Computed values

Task: estimate the r²SCAN result for MgTiO3 (C2/m) (+2% biaxial strain in the (001) plane).
Answer: largest O–ligand distance in the first coordination shell 2.378 Å and strain component in the direction normal to (001) -1.610 %

Q: What does rev-vdW-DF2 give for Sn<sub>5</sub>Ge<sub>3</sub>O<sub>8</sub> (Cm, no. 8) (at 0.5 GPa) (remark: doubtful: the cell's symmetry or starting geometry may have kept it from a lower structure)?
A: The largest O–ligand distance in the first coordination shell is 2.431 Å and the (V − V<sub>0</sub>)/V<sub>0</sub> is -2.046 %.

Task: estimate the GGA-PBE result for Hf<sub>3</sub>ZrO<sub>8</sub> (Amm2, no. 38).
Answer: largest O–ligand distance in the first coordination shell 2.079 Å

Task: estimate the GGA-PBEsol result for CrPt<sub>2</sub>CoO<sub>4</sub> (C2/m, no. 12) (+0.75% biaxial strain in the (001) plane).
Answer: largest O–ligand distance in the first coordination shell 2.007 Å and strain component in the direction normal to (001) -0.864 %

Q: What does rev-vdW-DF2 give for CuGaO2 (Cmc21) (+1.5% biaxial strain in the (001) plane)?
A: The largest O–ligand distance in the first coordination shell is 2.176 Å and the strain component in the direction normal to (001) is -2.427 %.

Task: estimate the GGA-PBE result for Pb3ZrTi2O9 (Cmm2) (+2.4% uniaxial strain along [010]).
Answer: largest O–ligand distance in the first coordination shell 2.115 Å and average Poisson strain -1.797 %

Task: estimate the GGA-PBEsol result for GeSi<sub>3</sub>O<sub>8</sub> (Pmmm, no. 47).
Answer: largest O–ligand distance in the first coordination shell 1.892 Å

Task: estimate the GGA-PBE result for MnSiCO (Cm, no. 8) (+1.5% biaxial strain in the (001) plane).
Answer: largest O–ligand distance in the first coordination shell 1.765 Å and strain component in the direction normal to (001) -0.714 %

Task: estimate the GGA-PBEsol result for W<sub>2</sub>MoS<sub>6</sub>O<sub>3</sub> (Cmmm, no. 65) (at 1 GPa).
Answer: largest O–ligand distance in the first coordination shell 1.881 Å and (V − V<sub>0</sub>)/V<sub>0</sub> -1.010 %

Task: estimate the GGA-PBEsol result for Zr<sub>4</sub>O<sub>7</sub>Te (Pmm2, no. 25).
Answer: largest O–ligand distance in the first coordination shell 2.244 Å

Task: estimate the PBE+D3(BJ) result for AuO2 (Cmcm) (-1.6% uniaxial strain along [100]).
Answer: largest O–ligand distance in the first coordination shell 1.980 Å and average Poisson strain 0.917 %

Q: What does GGA-PBEsol give for SnO<sub>2</sub> (C2, no. 5) (+1% biaxial strain in the (001) plane)?
A: The largest O–ligand distance in the first coordination shell is 1.967 Å and the strain component in the direction normal to (001) is -1.057 %.

Q: What does GGA-PBEsol give for brookite (TiO<sub>2</sub>) (+0.8% biaxial strain in the (010) plane)?
A: The largest O–ligand distance in the first coordination shell is 2.062 Å and the strain component in the direction normal to (010) is -0.904 %.

Q: What does GGA-PBE give for LiInOTe (Pmm2, no. 25) (-0.75% biaxial strain in the (001) plane)?
A: The largest O–ligand distance in the first coordination shell is 2.163 Å and the strain component in the direction normal to (001) is 1.326 %.

Task: estimate the LDA result for CrPdOSe (Pm, no. 6) (+1.5% uniaxial strain along [100]).
Answer: largest O–ligand distance in the first coordination shell 2.029 Å and average Poisson strain -0.320 %

Task: estimate the GGA-PBE result for Pb<sub>2</sub>SbNbO<sub>6</sub> (Amm2, no. 38).
Answer: largest O–ligand distance in the first coordination shell 1.995 Å

Task: estimate the GGA-PBEsol result for CsRbOs<sub>4</sub>O<sub>12</sub> (I-4m2, no. 119) (-2% biaxial strain in the (001) plane) (remark: doubtful: the cells may differ in a second way, such as a distortion that only some of them made, so their differences needn't come from the stated change).
Answer: largest O–ligand distance in the first coordination shell 1.920 Å

Task: estimate the GGA-PBEsol result for Na<sub>2</sub>GeO<sub>3</sub> (Cmc2<sub>1</sub>, no. 36).
Answer: largest O–ligand distance in the first coordination shell 1.836 Å

Q: What does r²SCAN give for TiRu<sub>3</sub>O<sub>8</sub> (Immm, no. 71) (+1.6% biaxial strain in the (001) plane)?
A: The largest O–ligand distance in the first coordination shell is 2.040 Å and the strain component in the direction normal to (001) is -0.803 %.

Task: estimate the PBE+D3(BJ) result for Sn<sub>3</sub>ZnO<sub>4</sub> (Pmm2, no. 25) (-0.75% biaxial strain in the (001) plane).
Answer: largest O–ligand distance in the first coordination shell 2.239 Å and strain component in the direction normal to (001) 0.262 %

Task: estimate the GGA-PBE result for Hf<sub>3</sub>NbO<sub>8</sub> (Amm2, no. 38) (+2.25% biaxial strain in the (001) plane).
Answer: largest O–ligand distance in the first coordination shell 2.111 Å and strain component in the direction normal to (001) -0.963 %

Task: estimate the GGA-PBEsol result for TiSe<sub>2</sub>O<sub>6</sub> (P2<sub>1</sub>/c, no. 14) (+0.8% biaxial strain in the (001) plane).
Answer: largest O–ligand distance in the first coordination shell 1.923 Å

Task: estimate the GGA-PBEsol result for GeSiO<sub>4</sub> (P2<sub>1</sub>, no. 4) (+3% uniaxial strain along [100]).
Answer: largest O–ligand distance in the first coordination shell 1.755 Å and average Poisson strain -0.085 %

Q: What does GGA-PBE give for MgCdSn2O6 (Cm) (-3% uniaxial strain along [100])?
A: The largest O–ligand distance in the first coordination shell is 2.241 Å and the average Poisson strain is 0.950 %.